Within HSE06 on r²SCAN geometries, a Ga atom (bonded to 4 O; 3.34 Å from the defect) at an O vacancy holding one H (charge -1; as H on metal; the missing O was bonded to 2 In and 1 Zn; nearest metals In at 1.9 Å, In at 2.0 Å, In at 2.6 Å, Ga at 3.2 Å and Ga at 3.3 Å) in amorphous InGaZnO4 (cooled at 270 K/ps) (remark: such values missed their lab check; a learned potential made the glass; metals trap two of the electrons, and in HSE06 such forms are almost never as stable as charge +1; includes a lasting rearrangement of the glass) is found to have a quadrupole coupling C_Q of ⁷¹Ga of 22.6 MHz.